Task: estimate the r²SCAN result for cubic Cu (#225) (relaxed [111] tensile loading at a fixed hydrostatic pressure of 8 GPa, with the pressurized crystal as the stress and strain reference) (remark: past the first instability in r2SCAN).
Answer: min. Cu-Cu distance at max. stress (neighbors defined at zero strain) 2.4 Å and largest separation of initially neighboring copper atoms at the highest stress reached 2.90 Å